Computed values

Formula  System  Method  Remark  Free-surface segregation energy from its most stable form, off the lattice sites beside an empty Si site, in bulk TiSi2 (negative if bound) (solute at its most stable site on either fracture surface) [eV]
C_Si substitutional defect at the (011) twin boundary in C54-type TiSi2  one solute atom per 1.13 nm², with a the shortest axis and c the longest  r2SCAN  not checked against measurements; the fracture surfaces are metastable  -2.54